First-principles data

With PBEsol, we obtain for the (0001) surface of Sc4HfAl2 in R-3m (21.8 Å film) a vacuum work function of 2.9 eV.
With r²SCAN+rVV10, we obtain for YbRu₂Si₂(100) surface in No. 139 (6.2-Å-thick slab) (remark: doubtful: it includes the strain energy of another functional's geometry) a specific surface energy of 2.4 J/m².
Calculations on hcp Ru in P63/mmc (under +1.6% of biaxial strain in the (0001) plane) with optB88-vdW yield a N(E) within ~0.4 eV of EF of 0.824 states/eV per atom.
Calculations on a neutral vacancy on the Ga sublattice (next to 1 Au, 6 Ga and 7 Ru) in Ru₅AuGa₆ in No. 71 (simulation box of 24 atoms) with r²SCAN+SOC yield a N(E) within ~0.4 eV of EF of 0.740 states/eV per atom.
With TASK, we obtain for K₂MgCl₂I₂ in No. 139 a calculated max. energy gap near EF of 6.188 eV and a calculated E_gap (HOMO-LUMO) of 6.188 eV.
Calculations on RbSrSb in No. 129 with PBEsol yield a mean atomic volume of 44 Å^3/atom.
With HSEsol, we obtain for W₂Ru₂Cu₃Ni in No. 69 a calculated energy gap of 0.0 eV.
With r2SCAN, we obtain for Ca₂GeP₂(100) surface in No. 36 (3.8-Å-thick slab) an average nearest-neighbour interatomic distance of 2.575 angstrom, a slab thickness between the outermost nuclei of 4.173 angstrom and a shortest interatomic contact of 2.435 angstrom.
With optB88-vdW, we obtain for Hf₄NbZn₅(101) surface in No. 123 (9.8-Å-thick slab) a N(E) within ~0.2 eV of EF of 0.929 states/eV per atom.
With HISS, we obtain for hexagonal zirconium monoxide(101̄0) surface in No. 189 (16.7-Å-thick slab) a calculated energy gap of 0.0 eV.
Calculations on the neutral Nb self-interstitial in BaNb₅O₈ in No. 83 (28-atom supercell, referenced to the pure elements) with HSE06 (remark: doubtful: it includes the strain energy of another functional's geometry) yield a formation energy of 7.4 eV.
With SOGGA11, we obtain for barium aluminate (BaAl₂O₄) in No. 182 a heat of formation of -2.7 eV atom⁻¹. As measured, BaAl2O4 (P63) has a formation enthalpy of -2326 kJ/mol.
With HSE06, we obtain for ScCo₄Sb₂(100) surface in No. 136 (7.3-Å-thick slab) a N(E) within ~0.2 eV of EF of 0.190 states/eV per atom, a spin polarisation near the Fermi level of 2.72 % and a largest single-site spin moment (m_max) of 2.110 Bohr magnetons.
Calculations on LaCuGa in No. 189 with PET-OMAD-S (machine-learned potential) (remark: without LO-TO splitting) yield a top zone-centre optical mode of 226 cm-1.
With r2SCAN, we obtain for ordered Sn₀.₇₅Si₀.₂₅O₂ in No. 71 a lattice parameter a of 6.140 angstrom, a b-axis lattice constant of 6.541 angstrom and a c lattice constant of 6.555 angstrom.
Calculations on LiAgHgBr4 in I-4 with PET-OMat-S (machine-learned potential) yield a stiffness matrix element C44 of 6.02 GPa, a highest Gamma-point phonon wavenumber of the calculated cell of 288.8 cm-1, an excess enthalpy over a mechanical mixture of I4̄ Li₂HgBr₄ and I4̄ Ag₂HgBr₄ of -0.202 meV atom⁻¹, a Voigt-Reuss-Hill Poisson ratio ν_VRH of 0.306, a polycrystalline longitudinal elastic wave velocity vl of 1.815 km s⁻¹ and a shear sound speed (polycrystalline) of 0.960 km s⁻¹.
With HSE06, we obtain for a neutral vacancy on the Pt sublattice in Rb₂PtH₆ in No. 225 (simulation box of 36 atoms) a calculated max. energy gap near EF of 3.201 eV and a calculated E_gap (HOMO-LUMO) of 3.201 eV.
With r2SCAN, we obtain for Gd on the Hf site (8-fold site) in Hf₅Si₃ in No. 193 (1 out of 20) a substitution energy of 1.4 eV.
Calculations on the neutral Sn self-interstitial in ordered SnS₁.₅Te₀.₅ in No. 156 (24-atom supercell, referenced to the pure elements) with LDA yield a formation energy of 0.1 eV.
With r2SCAN, we obtain for Mg₂TaN₃(010) surface in No. 12 (4.6-Å-thick slab) an average nearest-neighbour interatomic distance of 2.066 angstrom, a slab thickness between the outermost nuclei of 3.309 angstrom and a shortest interatomic contact of 1.978 angstrom.
Calculations on the (010) surface of TlFeBr3 in Pnma (3.8 Å film) with SevenNet-0 (machine-learned potential) yield a specific surface energy of 0.0 J/m².
Calculations on TaW₂Mo₃C₃ in No. 8 with r2SCAN yield a N(E) within ~0.4 eV of EF of 0.436 states/eV per atom.
With r2SCAN, we obtain for Mn₂AuC in No. 166 a heat of formation of -0.1 eV atom⁻¹.
With r2SCAN, we obtain for Zr on the Ca site (site 1 of 3) in ordered Sr₀.₂₅Ca₀.₇₅Mg in No. 123 (doped with 16.7% zirconium) a N(E) within ~0.4 eV of EF of 0.809 states/eV per atom.